compound	symmetry	case	theory	remark	result
elementary step H2(ads) + O(ads) → OH(ads) + H(ads) on Mo(111)	-	-	harmonic transition-state theory on optB88-vdW//rev-vdW-DF2	the same calculation in rev-vdW-DF2 missed its lab check on barriers	log10 of the forward rate constant in s⁻¹ at 200 °C, per site at unit coverages 8.1; log10 of the forward rate constant in s⁻¹ at 300 °C, per site at unit coverages 8.8; log10 of the forward rate constant in s⁻¹ at 400 °C, per site at unit coverages 9.4; 300 °C reverse rate constant per site at unit coverages, log10(k/s⁻¹) 6.9
low-density a-InGaZnO4 model with ρ = 5.53 g·cm⁻³	-	O atom (bonded to 1 In, 1 Ga and 1 Zn; 3.48 Å from the defect) at an O vacancy (charge +2; the missing O was bonded to 2 In and 1 Zn; nearest metals Zn at 2.8 Å, In at 2.9 Å, Zn at 3.2 Å, In at 3.3 Å and Ga at 3.6 Å)	LAK on r2SCAN geometries	such values missed their lab check; a learned potential made the glass	C_Q(¹⁷O) 4.47 MHz
Si2N2O	Cmc2_1	vacancy on the nitrogen sublattice, charge 0, spin 1/2, about C1 symmetry, nucleus: N with 3 Si at 1.71 to 1.72 Å, 4.67 Å from the atom with the most spin	PBEsol on HSE06 geometries	a lower, rearranged state exists; the state is in doubt	¹⁴N Fermi contact hyperfine constant 11.9 MHz; axial part b of the ¹⁴N hyperfine interaction (A∥ = a_iso + 2b) 2.76 MHz; ¹⁴N nuclear quadrupole coupling constant -1.67 MHz; net unpaired spin inside the atomic Voronoi polyhedron 0.054 electrons
layer of Br* adatoms on Si-terminated TiSi(210) (axis convention b < c < a)	-	in-plane cell area 0.97 nm²	optB88-vdW//rev-vdW-DF2	not checked against measurements	integral formation energy per adsorbate at 1.0 nm⁻², referred to gaseous Br2 -2.06 eV; integral formation energy per adsorbate at 2.1 nm⁻², referred to gaseous Br2 -2.06 eV; integral formation energy per adsorbate at 4.1 nm⁻², referred to gaseous Br2 -2.03 eV; integral formation energy per adsorbate at 6.2 nm⁻², referred to gaseous Br2 -1.90 eV; integral formation energy per adsorbate at 7.2 nm⁻², referred to gaseous Br2 -1.84 eV; integral formation energy per adsorbate at 8.2 nm⁻², referred to gaseous Br2 -1.69 eV
ferroelectric t-BaTiO3(001) (P4mm) between (001)-oriented platinum plates with no voltage across them	-	25 cation planes thick, ending in TiO2, fcc Pt strained to fit the film, abrupt single-domain model, planes counted from the interface that the polarization points away from	r2SCAN+rVV10	not checked against measurements	out-of-plane polar cation–anion displacement δz in cation plane 13 0.12 Å; out-of-plane polar cation–anion displacement δz in cation plane 14 0.10 Å; out-of-plane polar cation–anion displacement δz in cation plane 15 0.12 Å; out-of-plane polar cation–anion displacement δz in cation plane 16 0.10 Å; out-of-plane polar cation–anion displacement δz in cation plane 17 0.12 Å; out-of-plane polar cation–anion displacement δz in cation plane 18 0.10 Å
SiCl2I* decomposition to SiClI* + Cl* on the Si termination of C49-TiSi2(021) in the a < c < b cell setting	-	-	harmonic transition-state theory on r2SCAN+rVV10//rev-vdW-DF2	the same calculation in rev-vdW-DF2 missed its lab check on barriers; the surface itself rearranges; a bond is so stretched that an adsorbate may be little more than its pieces; the barrier may be far too high, as the path may not begin at the reactant's lowest pose	log10 of the forward rate constant in s⁻¹ at 200 °C 6.3; log10 of the forward rate constant in s⁻¹ at 300 °C 7.5; log10 of the forward rate constant in s⁻¹ at 400 °C 8.3
trigonal YOF	-	interstitial tungsten atom, each chemical potential set to the energy per atom of the pure element	rev-vdW-DF2 with HSE06 band edges	a lower state may be missing; not checked against measurements	energy of defect formation with the Fermi level at the gap centre 5.42 eV; energetically most favorable charge state, Fermi level halfway between VBM and CBM 2 e
Ir(111) under 3% of biaxial compression	-	-	r2SCAN+rVV10	-	workfunction 5.63 eV
4H-SiC	-	fluorine on the carbon site, 4H crystal, +1 charged defect, F relaxes away from the C h-site	HSE06 hybrid DFT	from a small supercell, whose images affect the defect strongly	smallest eigenvalue of the on-site force-constant matrix of F 2.2 eV/Å²; intermediate principal value of the onsite force-constant tensor Φii of the fluorine atom 8.4 eV/Å²; on-site force constant of F along the stiffest direction 11.3 eV/Å²
aqueous cleavage of the Si-O bond of SiF-O at a corner of the cage Si4O6, whose other corners bear H (a cluster model of SiO2) by water	-	associative mechanism, in pure water, 3 extra water molecules treated explicitly	ωB97M-V/SMD//B3LYP-D4	this method missed its lab check; the change with temperature is unreliable	free energy of activation ΔG_act (80 °C, max. rise from reactants or any prior minimum) 38.1 kJ mol⁻¹; log10 of the reaction rate per bond in 1/s from the Eyring equation for pure water at 80 °C 7.2; free energy of activation ΔG_act (160 °C, max. rise from reactants or any prior minimum) 50.5 kJ mol⁻¹; log10 of the reaction rate per bond in 1/s from the Eyring equation for pure water at 160 °C 6.9
β-Ga2O3	C2/m	Zn on Ga's site, in its lowest form at each charge	DD-r2SCAN	the supercell may bias an open shell's anisotropy; not checked against measurements	slope of the defect formation energy versus biaxial strain in the (001) plane (tensile positive) for charge state 0 -61 meV/%; ∂E_form/∂ε for [100] uniaxial loading with free lateral relaxation, tensile strain positive, charge 0 -9 meV/%
hydroxylated monoclinic ZrO2(001), with 7.5 bridging OH per nm²	-	reaction O-HfCl3* + H2O → O-HfCl2(OH)* + HCl (co-reactant's ligand exchange; following O-H* + HfCl4 → O-HfCl3* + HCl; the grafted Hf is bonded to two O and one OH of the surface), 1.07 nm² cell	r2SCAN+rVV10	-	zero-point energy correction to the adsorption energy before reaction 0.12 eV